Within HSE06 on r2SCAN geometries, an In atom (bonded to 6 O; 3.91 Å from the defect) at interstitial H (charge -1; as H on metal; nearest metals In at 1.8 Å, Zn at 2.0 Å, Zn at 2.4 Å, Zn at 2.5 Å and In at 3.2 Å) in low-density a-InGaZnO4 (ρ = 5.24 g/cm³) (remark: such values missed their lab check, which had only other elements; a learned potential made the glass; usually not the lowest form at this charge) is found to have a ¹¹⁵In nuclear quadrupole coupling constant (C_Q) of -219 MHz.